We ran B3LYP-D4/C-PCM on the second transition state in the aqueous cleavage of the Si-O bond of Si(OSi(OH)3)(OH)2-OSi(OH)3 (a cluster model of SiO2) by HF with H3O⁺ (3 further explicit waters, etchant at 1 mol/L, its parts already together, associative path; at this point: H transfer) and found that its distance between the central Si and the leaving O is 1.661 Å and its imaginary-mode frequency ν_i (magnitude) is 478 cm⁻¹.

We ran CCSD(T)//ωB97X-D3(BJ) on the gas-phase conversion of WOF4 to WO(NH2NH)F3 via protonolysis by N2H4 with release of HF (remark: the same calculation in ωB97M-V missed its lab check on transition metals' reaction enthalpies) and found that its enthalpy of reaction at 298 K is 6.7 kJ mol⁻¹.

When the gas-phase reaction RhCl(CO)2 + H2 → RhH(CO)2 + HCl is calculated with transition-state theory on ωB97M(2)//PBE0-D3(BJ) (remark: not checked against measurements; the saddle lies below the separated products; a lower saddle may have been missed; oxidative addition wasn't searched), the log10 of the pseudo-first-order rate constant in s⁻¹ at 100 Pa of co-reactant and 200 °C is -0.5, the log10 of the pseudo-first-order rate constant in s⁻¹ at 100 Pa of co-reactant and 300 °C is 1.1 and the log10 of the pseudo-first-order rate constant in s⁻¹ at 100 Pa of co-reactant and 400 °C is 2.1.

When the reaction Hf(MeCp)2Me(OMe) → C14H19HfO* + H* (by C-H scission; Hf(MeCp)2Me(OMe) = methoxo(methyl)bis(methylcyclopentadienyl)hafnium) at a full inhibitor layer of 3-hexyne (bound by hexyne → C6H9* + ½ H2; 3.2 per nm²) on clean Ru(0001) surface (1.57 nm² surface unit cell, gas-phase pressure of 10 Pa) is calculated with transition-state theory on r2SCAN+rVV10 (remark: not checked against measurements; with estimated vibrations), the Arrhenius activation energy E_a with the adsorbed state as initial state, T = 250 °C is 1.80 eV, the log₁₀ of the Arrhenius prefactor for the surface reaction starting from the adsorbed state, in s⁻¹, at 250 °C is 10.5, the log10 of the surface reaction rate constant relative to the adsorbed state, k in s⁻¹, T = 250 °C is -6.9 and the log10 of the fraction of impinging molecules that react at 250 °C is -19.6.

When the reaction MoO(NH3)Cl3* → MoOCl3* + NH3* on Mo/N-terminated β-Mo2N(001) is calculated with optB88-vdW//rev-vdW-DF2 (remark: the same calculation in rev-vdW-DF2 missed its lab check; only an estimate, as no saddle converged), the activation barrier relative to the adsorbed reactant is 0.97 eV.

We ran rev-vdW-DF2 on the F_Si defect 0.4 Å beneath the Sc-terminated (010) surface of ScSi (axes c < a < b, F relaxes off the site) (remark: this method missed its lab check on pure metals; run without spin, though it may be magnetic) and found that its substitution energy of F for Si (F referenced to gas-phase HF minus ½ H2, Si to solid Si) is -0.82 eV and its segregation energy ΔE_seg referenced to a like site 5.4 Å beneath the surface (negative values favour this site) is -1.14 eV.

When a surface W atom (bonded to 10 W, and to C and W of the adsorbate; level with the adsorbate-free surface's top heavy atom; one of 2 alike) beside the adsorbed product of the step W(CO)6 → W(CO)5* + CO* on clean W(110) surface (surface concentration Γ = 0.88 nm⁻²) is calculated with r2SCAN+rVV10 (remark: the product may have lower forms), the minimum bond distance r_min(W–W) is 2.67 Å, the d_max(W–W) is 3.29 Å, the d(W–C_ads) is 2.22 Å and the W–W bond length to the adsorbate is 2.81 Å.

We ran PBEsol + Landauer transport on Sc substituting for Al at the Σ11 (113)[1-10] symmetric tilt grain boundary in L12 Al3Sc (GB solute coverage = 1.81 atoms nm⁻²) (remark: the same calculation in r2SCAN missed its lab check on pure metals' clean boundaries; may not be converged) and found that its segregation-induced change in GB specific resistance is -0.090 fΩ m², its AR is 1.63 fΩ m², its mean electron reflection probability is 48.4 % and its Landauer conductance per unit cross-sectional area is 0.2968 ×10¹⁵ S/m².

We ran HSE06-D3(BJ)//r2SCAN+rVV10 with a ωB97M-V cluster correction on the etch step (*Si)(*SiH)2SiH + HF(g) → (*Si)(*SiH)2SiF + H2(g) (HF replacing H) on slab of Si(110) whose top-layer atoms are each capped with one H (in-plane cell area of 1.25 nm²) (remark: r2SCAN+rVV10 missed its lab check on barriers) and found that its E_act (adsorbed reactants → TS) is 1.52 eV, its E(TS) − E(separated reactants) is 1.41 eV and its backward activation energy E_a,b (adsorbed products as reference) is 2.39 eV.

We ran rev-vdW-DF2 on the reaction H2* → 2 H* on Rh(111) precovered with 1.3 (Cp) per nm² (1.57 nm² cell) and found that its breaking H–H bond length in the transition state is 1.10 Å, its TS imaginary mode frequency with a frozen slab (absolute value) is 549 cm⁻¹ and its net Bader charge of the adsorbate at the transition state is -0.02 e.

When a N3≡Ga• dangling bond near the Si3N4/GaN polar-face interfaces (0.6 Å into the GaN from interface 1, the Ga face, (0001), of GaN against Si3N4, total charge 0, reaction: Ga-H + H′2 → Ga-H′ + HH′) is calculated with HISS + transition-state theory with a kT/h prefactor (remark: one path at one site in one model; the H2 is bound to the site; not checked against measurements), the log₁₀ of the forward reaction rate (s⁻¹) including zero-point energy at 125 °C is 3.3 and the log₁₀ of the forward reaction rate (s⁻¹) including zero-point energy at 400 °C is 7.4.

When W hopping between interstitial positions in diamond (carbon) (path: the lowest for long-range travel, charge 0) is calculated with GGA-PBEsol (remark: a rival form or path lies close; the same calculation in r2SCAN missed its lab check), the activation volume for migration (positive when the barrier increases with pressure) is 2.9 Å3, the lowest slope of migration energy vs. tensile biaxial strain in the (001) plane among hop orientations is -234 meV/%, the dE_m/dε for in-plane biaxial strain, (001) plane (ε > 0 in tension, max. over orientations) is 49 meV/%, the (∂E_m/∂ε)_min over orientations, uniaxial stress along [110], tension positive is -326 meV/% and the upper limit over orientations of the slope of hopping barrier versus tensile strain, uniaxial loading along [110] is 374 meV/%.

We ran HSE06 on r2SCAN geometries on an O atom (bonded to 1 In and 2 Ga; 1.66 Å from the defect) at interstitial H (charge -1; as a hydroxyl; nearest metals Zn at 2.4 Å, Ga at 2.4 Å, Ga at 2.5 Å, Ga at 2.6 Å and In at 2.7 Å) in amorphous InGaZnO4 of low density (5.53 g/cm³) (remark: such values missed their lab check; a learned potential made the glass; metals trap two of the electrons, and in HSE06 such forms are almost never as stable as charge +1; includes a lasting rearrangement of the glass) and found that its ¹⁷O QCC (C_Q) is 5.19 MHz.

We ran r2SCAN with HSE06 band edges on Co in an interstitial position in cubic boron nitride (remark: a lower state may be missing; less sure for a partly filled d or f shell; an unsure finite-size correction; the host's gap may be too narrow) and found that its charge-state transition level (3+/2+) referenced to the VBM is 0.44 eV, its charge-state transition level (3+/2+) under the CBM is 5.35 eV, its charge-state transition level (2+/+) referenced to the VBM is 1.42 eV and its charge-state transition level (2+/+) under the CBM is 4.37 eV.

We ran r2SCAN+rVV10 on Sn(NMe2)4 adsorbed on β-Si3N4(0001) with 6.0 NH2 and 6.0 NH per nm² (coverage 0.67 per nm², intact) and found that its q_ads (Bader, net) is 0.03 e and its adsorption-induced vacuum level shift is -0.30 eV.

When formation of a rearranged AlCl(NSi2H6)⁺ ion via e⁻ + AlCl2(NSi2H6) → AlCl(NSi2H6)⁺ + Cl + 2e⁻ in the gas phase is calculated with r2SCAN-D4//ωB97X-D3(BJ) (remark: not checked against measurements), the thermochemical onset at 0 K is 11.88 eV.

When an isolated pair of neutral Ca and Cs atoms (lowest electronic state found, relative to the separate atoms) is calculated with scalar-relativistic Hartree-Fock (remark: not checked against measurements), the interatomic potential energy U(r) at r = 1.2 Å is 101.8 eV, the interatomic potential energy U(r) at r = 1.3 Å is 74.52 eV, the interatomic potential energy U(r) at r = 1.4 Å is 55.27 eV, the interatomic potential energy U(r) at r = 1.5 Å is 41.36 eV, the interatomic potential energy U(r) at r = 1.6 Å is 31.01 eV and the interatomic potential energy U(r) at r = 1.8 Å is 17.90 eV.

When adsorbed SiBr3 on Mo(321) is calculated with rev-vdW-DF2 (remark: some starts fell apart, so it may be short-lived), the total net Bader charge summed over the adsorbate atoms is -0.73 e, the adsorption-induced work function change at a coverage of one adsorbate per 1.11 nm² is -0.40 eV and the largest harmonic frequency of the adsorbed species is 260 cm⁻¹.

When the gas-phase protolysis MoF6 + HCOOH → Mo(HCOO)F5 + HF is calculated with r2SCAN-D4//ωB97X-D3(BJ) (ωB97X-V for some structures) (remark: the same calculation in ωB97M-V missed its lab check on activation energies; the saddle lies below the separated products), the ΔH‡(298 K) relative to separated reactants on the singlet surface is 38.9 kJ mol⁻¹.

We ran optB88-vdW//rev-vdW-DF2 on the reaction Ir(CH3C(O)CC(CH3)O)(acac)2* → Ir(acac)2* + CH3C(O)CC(CH3)O* on Ir(111) (acac: acetylacetonate) (remark: the same calculation in rev-vdW-DF2 missed its lab check) and found that its activation barrier relative to the adsorbed reactant is 0.67 eV.

When the aqueous cleavage of the Si-O bond of SiF3-OSi(CH3)3 (a cluster model of a silylated oxide or low-k film) by acid hydrolysis with H3O⁺ (plus 3 explicit H2O, etchant conc. 1 M, proceeding associatively) is calculated with PBE0-D3(BJ)/SMD//B3LYP-D4 (remark: this method missed its lab check; no saddle was found, so a constrained structure stands in for it), the G_rel of the 1st TS (forming Si–O bond, 25 °C, zero at separated reactants) is 55.7 kJ mol⁻¹.

We ran rev-vdW-DF2 on r2SCAN+rVV10 geometries on one W atom on free-standing monolayer 1H-WSe2 with two neighbouring Se vacancies in the upper face (remark: the same calculation in r2SCAN+rVV10 missed its lab check) and found that its E_ads at the most favorable site, referenced to the isolated atom, positive for binding is 6.21 eV, its E_TS − E_free atom for penetration through the sheet is -4.47 eV, its energy at the most stable site relative to an adatom on the pristine sheet is -4.89 eV and its E_TS for penetration vs. adatom on the pristine sheet is -3.15 eV.

We ran r2SCAN meta-GGA on an O atom (bonded to 2 In and 2 Zn; 2.45 Å from the defect) at interstitial H (charge +1; as a hydroxyl; nearest metals Zn at 2.5 Å, Zn at 2.6 Å, In at 2.6 Å, In at 2.6 Å and Zn at 2.8 Å) in amorphous In-Zn oxide (In:Zn = 1:2) (remark: such values missed their lab check; a learned potential made the glass; the sign means little, as η is near 1) and found that its ¹⁷O QCC (C_Q) is -2.12 MHz and its quadrupolar asymmetry is 0.91.

We ran PBEsol + Kubo-Greenwood on random substitution of titanium by silicon in cubic titanium(III) nitride (TiN) (Fm-3m) (mean over directions with stationary atoms, defect-to-lattice-site ratio 2.9:100, or 6% of the titanium positions) (remark: not checked against measurements) and found that its residual (zero-temperature) resistivity is 28.5 micro-ohm cm and its specific residual resistivity of the defects ρ_0/c is 9.9 μΩ cm per % of sites.

We ran rev-vdW-DF2//r2SCAN+rVV10 on the reaction [C2H3O2]* + Hf(NMe2)4 → NMe2* + [C2H3O2]Hf(NMe2)3 (Hf(NMe2)4 = tetrakis(dimethylamido)hafnium) at a full inhibitor layer of acetic acid (bound by AcOH + OH* → C2H3O2* + H2O; 3.4 per nm²), less one molecule per cell, on amorphous SiO2 with 4.1 OH per nm² (1.45 nm² cell) (remark: not checked against measurements; an unconfirmed saddle; one patch of a glass that a learned potential made; the slab has a lower form) and found that its apparent barrier (transition state vs. separated reactants) is -0.39 eV and its surface reaction barrier starting from the adsorbed state is 0.39 eV.

We ran rev-vdW-DF2 on r2SCAN+rVV10 geometries on the reaction Si-C + H2 → Si-H + H-C of one molecule with one Si-C bond in hydrogenated amorphous silicon carbonitride (SiCN:H) with 39% H (modelled as Si36N22C28H54) (at one 1.95 Å bond picked for a low transition state, with the attacked Si bonded to 2 N and 2 C, and the leaving C to 1 H and 3 Si at angles of 85°, 108° and 122° to the bond) (remark: the same calculation in r2SCAN+rVV10 missed its lab check on reaction energies; the glass is a bond-switching model) and found that its overall reaction energy from the free gas molecule and guest-free glass to the product (negative if downhill) is -0.40 eV.

When ClF3 adsorbed on bare MgO(100) (coverage 0.71 per nm², intact) is calculated with r2SCAN+rVV10 (remark: at best metastable, as a reacted form is lower in r2SCAN+rVV10), the d_min(F_ads-Mg_surf) is 2.05 Å, the d_min(Cl_ads-O_surf) is 1.94 Å and the largest adsorption-induced change in Cl-F bond length is 0.147 Å.

When a vacant O site near the amorphous HfO2/monolayer WS2 interface (a-HfO2 side, 5.2 Å from interface 1, site with 4 Hf nearest neighbors) is calculated with r2SCAN+rVV10 (remark: one site in one model; one charge is only metastable; the same calculation in HSE06 missed its lab check), the +1/0 transition energy above the valence-band top of single-layer WS2 is 1.88 eV.

When tetragonal Ir1 Sn4 (I41/acd) (at the r2SCAN equilibrium geometry) is calculated with GGA-PBEsol, the resistivity–mean free path product for transport along a, constant-λ approximation is 21.1 ×10⁻¹⁶ Ω m², the ρ₀λ product along c (constant mean free path approximation) is 26.3 ×10⁻¹⁶ Ω m² and the resistivity scaling figure of merit ρλ (constant-λ approximation, from orientation-averaged σ) is 22.6 ×10⁻¹⁶ Ω m².

When an isolated slab with 2 metal-atom layers built from bulk P42/nmc Hf0.5Zr0.5O2 in the (001) orientation (cations ordered in alternating Hf and Zr planes, 2 H2O added to each face of the 26 Å² surface cell, Miller indices for a 3.6 × 3.6 × 5.2 Å cell) is calculated with HSE06 on r2SCAN+rVV10 geometries (remark: not checked against measurements), the E(parent bulk) − E(monoclinic P21/c bulk) is 124.3 meV per cation.

When a free-standing (100) film of 6 cation layers cut from θ (C2/m) Al2O3 (indexed on a 11.8 × 2.9 × 5.6 Å cell, 2×1 cell, with 2 HF taken up on each face per 33 Å² cell) is calculated with r2SCAN+rVV10 (remark: not checked against measurements), the ⟨d_M–H2O⟩ for 1-coordinate surface H2O is 1.91 Å and the ⟨q_Bader⟩ of μ_1-H2O at the surface is 0.00 e.

As measured, RhF3 (R-3c) has a formation enthalpy of -143.6 kcal/mol (298 K). When rhombohedral rhodium(III) fluoride (RhF3) (R-3c) is calculated with RPBE//rev-vdW-DF2 (remark: not checked against measurements), the formation energy is -1.41 eV/atom.